{"formula": "a-Ga-Zn-O (cation ratio Ga:Zn = 1:2)", "case": "Zn atom (bonded to 4 O at 1.91 to 2.04 Å), defect-free quenched configuration #1", "xc": "LAK on r2SCAN geometries", "remark": "such values missed their lab check; a learned potential made the glass", "quadrupole coupling C_Q of ⁶⁷Zn [MHz]": 18.0}
{"formula": "amorphous In-Ga-Zn oxide (In:Ga:Zn = 1:1:2)", "case": "Zn atom (bonded to 3 O; 3.46 Å from the defect) at an O vacancy holding one H (charge +1; as H on metal; the missing O was bonded to 1 In, 1 Ga and 2 Zn; nearest metals In at 2.0 Å, Zn at 2.3 Å, Zn at 2.4 Å, Ga at 2.7 Å and Zn at 3.5 Å)", "xc": "LAK on r2SCAN geometries", "remark": "such values missed their lab check; a learned potential made the glass; includes a lasting rearrangement of the glass", "quadrupole coupling C_Q of ⁶⁷Zn [MHz]": 50.6}
{"formula": "amorphous InGaZnO4", "case": "Zn atom (bonded to 5 O; to 4 O without the defect; 3.78 Å from the defect) at interstitial H (charge -1; as a hydroxyl; nearest metals Zn at 2.3 Å, Ga at 2.4 Å, Zn at 2.6 Å, Ga at 2.7 Å and Zn at 2.7 Å)", "xc": "LAK on r2SCAN geometries", "remark": "such values missed their lab check; a learned potential made the glass; the structure isn't a minimum in HSE06; it may ionize in a larger cell; metals trap two of the electrons, and in HSE06 such forms are almost never as stable as charge +1; includes a lasting rearrangement of the glass", "quadrupole coupling C_Q of ⁶⁷Zn [MHz]": -20.9}
{"formula": "amorphous Ga-Zn oxide (Ga:Zn = 1:5)", "case": "Zn atom (bonded to 4 O; 2.63 Å from the defect) at interstitial H (charge -1; as a hydroxyl; nearest metals Zn at 2.4 Å, Zn at 2.4 Å, Zn at 2.6 Å, Zn at 2.6 Å and Zn at 3.3 Å)", "xc": "LAK on r2SCAN geometries", "remark": "such values missed their lab check; a learned potential made the glass; it may ionize in a larger cell; metals trap two of the electrons, and in HSE06 such forms are almost never as stable as charge +1; includes a lasting rearrangement of the glass", "quadrupole coupling C_Q of ⁶⁷Zn [MHz]": -20.1}
{"formula": "amorphous multicomponent oxide with In, Ga and Zn cations in a mole ratio of 1:3:6", "case": "Zn atom (bonded to 4 O; 2.45 Å from the defect) at interstitial H (charge +1; as a hydroxyl; nearest metals Zn at 2.4 Å, Zn at 2.5 Å, Zn at 2.5 Å, Zn at 2.6 Å and Ga at 2.8 Å)", "xc": "LAK on r2SCAN geometries", "remark": "such values missed their lab check; a learned potential made the glass", "quadrupole coupling C_Q of ⁶⁷Zn [MHz]": 20.7}
{"formula": "a-In-Zn-O (cation ratio In:Zn = 1:2)", "case": "Zn atom (bonded to 4 O; 3.16 Å from the defect) at interstitial H (charge +1; as a hydroxyl; nearest metals Zn at 2.3 Å, In at 2.6 Å, In at 2.8 Å, In at 2.9 Å and Zn at 3.2 Å)", "xc": "HSE06 on r2SCAN geometries", "remark": "such values missed their lab check; a learned potential made the glass", "quadrupole coupling C_Q of ⁶⁷Zn [MHz]": 21.2}
{"formula": "amorphous multicomponent oxide with In, Ga and Zn cations in a mole ratio of 1:1:4", "case": "Zn atom (bonded to 4 O; 3.13 Å from the defect) at interstitial H (charge -1; as a hydroxyl; nearest metals In at 2.5 Å, Zn at 2.7 Å, Zn at 2.7 Å, Zn at 2.7 Å and Zn at 2.7 Å)", "xc": "LAK on r2SCAN geometries", "remark": "such values missed their lab check; a learned potential made the glass; metals trap two of the electrons, and in HSE06 such forms are almost never as stable as charge +1; includes a lasting rearrangement of the glass", "quadrupole coupling C_Q of ⁶⁷Zn [MHz]": 35.8}
{"formula": "amorphous In-Ga-Zn oxide (In:Ga:Zn = 1:2:1)", "case": "Zn atom (bonded to 4 O; 2.48 Å from the defect) at interstitial H (charge -1; as a hydroxyl; nearest metals Zn at 2.5 Å, Zn at 2.5 Å, Zn at 2.5 Å, Ga at 3.2 Å and Ga at 3.2 Å)", "xc": "HSE06 on r2SCAN geometries", "remark": "such values missed their lab check; a learned potential made the glass; metals trap two of the electrons, and in HSE06 such forms are almost never as stable as charge +1; includes a lasting rearrangement of the glass", "quadrupole coupling C_Q of ⁶⁷Zn [MHz]": -24.3}
{"formula": "amorphous multicomponent oxide with In, Ga and Zn cations in a mole ratio of 4:2:3", "case": "Zn atom (bonded to 4 O; 2.33 Å from the defect) at an O vacancy holding one H (charge -1; as H on metal; the missing O was bonded to 1 In, 1 Ga and 2 Zn; nearest metals In at 1.4 Å, In at 2.1 Å, In at 2.1 Å, Zn at 3.0 Å and Ga at 3.4 Å)", "xc": "r2SCAN", "remark": "such values missed their lab check; a learned potential made the glass; metals trap two of the electrons, and in HSE06 such forms are almost never as stable as charge +1", "quadrupole coupling C_Q of ⁶⁷Zn [MHz]": 31.8, "field-gradient asymmetry η": 0.48}
{"formula": "amorphous multicomponent oxide with In, Ga and Zn cations in a mole ratio of 1:3:2", "case": "Zn atom (bonded to 3 O; 3.74 Å from the defect) at interstitial H (charge +1; as a hydroxyl; nearest metals Ga at 2.4 Å, Zn at 2.6 Å, In at 2.6 Å, Ga at 2.7 Å and Zn at 2.9 Å)", "xc": "LAK on r2SCAN geometries", "remark": "such values missed their lab check; a learned potential made the glass", "quadrupole coupling C_Q of ⁶⁷Zn [MHz]": 52.9}
{"formula": "amorphous multicomponent oxide with In, Ga and Zn cations in a mole ratio of 5:1:6", "case": "Zn atom (bonded to 4 O; 3.70 Å from the defect) at an O vacancy (charge 0; the missing O was bonded to 2 In and 2 Zn; nearest metals In at 1.4 Å, Zn at 2.2 Å, Zn at 2.6 Å, Zn at 2.6 Å and In at 2.7 Å)", "xc": "LAK on r2SCAN geometries", "remark": "such values missed their lab check; a learned potential made the glass", "quadrupole coupling C_Q of ⁶⁷Zn [MHz]": 15.4}
{"formula": "a-In-Zn-O (cation ratio In:Zn = 1:3)", "case": "Zn atom (bonded to 4 O at 1.93 to 1.97 Å), defect-free quenched configuration #1", "xc": "LAK on r2SCAN geometries", "remark": "such values missed their lab check; a learned potential made the glass", "quadrupole coupling C_Q of ⁶⁷Zn [MHz]": -11.8}
{"formula": "a-In-Zn-O (cation ratio In:Zn = 1:5)", "case": "Zn atom (bonded to 4 O; 2.52 Å from the defect) at interstitial H (charge -1; as a hydroxyl; nearest metals Zn at 2.4 Å, Zn at 2.5 Å, In at 2.6 Å, Zn at 2.7 Å and In at 2.9 Å)", "xc": "HSE06 on r2SCAN geometries", "remark": "such values missed their lab check; a learned potential made the glass; it may ionize in a larger cell; metals trap two of the electrons, and in HSE06 such forms are almost never as stable as charge +1", "quadrupole coupling C_Q of ⁶⁷Zn [MHz]": 23.5}
{"formula": "a-In-Zn-O (cation ratio In:Zn = 1:1)", "case": "Zn atom (bonded to 4 O at 1.95 to 2.02 Å), defect-free quenched configuration #2", "xc": "r2SCAN", "remark": "such values missed their lab check; a learned potential made the glass; the sign means little, as η is near 1", "quadrupole coupling C_Q of ⁶⁷Zn [MHz]": -14.4, "field-gradient asymmetry η": 0.95}
{"formula": "amorphous Ga-Zn oxide (Ga:Zn = 2:1)", "case": "Zn atom (bonded to 4 O; to 5 O without the defect; 2.61 Å from the defect) at an O vacancy (charge 0; the missing O was bonded to 2 Ga and 2 Zn; nearest metals Ga at 1.4 Å, Ga at 1.6 Å, Zn at 2.1 Å, Zn at 2.6 Å and Ga at 3.4 Å)", "xc": "r2SCAN", "remark": "such values missed their lab check; a learned potential made the glass", "quadrupole coupling C_Q of ⁶⁷Zn [MHz]": -28.3, "field-gradient asymmetry η": 0.71}
{"formula": "amorphous multicomponent oxide with In, Ga and Zn cations in a mole ratio of 5:1:3", "case": "Zn atom (bonded to 4 O at 1.92 to 2.01 Å), defect-free quenched configuration #1", "xc": "HSE06 on r2SCAN geometries", "remark": "such values missed their lab check; a learned potential made the glass; the sign means little, as η is near 1", "quadrupole coupling C_Q of ⁶⁷Zn [MHz]": 16.5}
{"formula": "amorphous Ga-Zn oxide (Ga:Zn = 1:1)", "case": "Zn atom (bonded to 4 O; 3.44 Å from the defect) at an O vacancy holding two H (charge 0; as two H on metals; the missing O was bonded to 2 Ga and 2 Zn; nearest metals Ga at 1.9 Å, Zn at 2.3 Å, Zn at 2.7 Å, Zn at 3.0 Å and Ga at 3.0 Å)", "xc": "HSE06 on r2SCAN geometries", "remark": "such values missed their lab check; a learned potential made the glass", "quadrupole coupling C_Q of ⁶⁷Zn [MHz]": -17.7}
{"formula": "amorphous In-Ga-Zn oxide (In:Ga:Zn = 1:4:1)", "case": "Zn atom (bonded to 4 O at 1.92 to 2.46 Å), defect-free, quenched sample 1", "xc": "r2SCAN", "remark": "such values missed their lab check; a learned potential made the glass; the sign means little, as η is near 1", "quadrupole coupling C_Q of ⁶⁷Zn [MHz]": 34.8, "field-gradient asymmetry η": 0.96}
{"formula": "amorphous In-Ga-Zn oxide (In:Ga:Zn = 2:1:1)", "case": "Zn atom (bonded to 4 O; 3.05 Å from the defect) (the lower in coupling of 2 such) at an O vacancy holding two H (charge 0; as two H on metals; the missing O was bonded to 2 Ga and 1 Zn; nearest metals Ga at 1.9 Å, Zn at 1.9 Å, Ga at 2.2 Å, Ga at 2.8 Å and In at 3.6 Å)", "xc": "r2SCAN", "remark": "such values missed their lab check; a learned potential made the glass; includes a lasting rearrangement of the glass; the sign means little, as η is near 1", "quadrupole coupling C_Q of ⁶⁷Zn [MHz]": -26.4, "field-gradient asymmetry η": 0.95}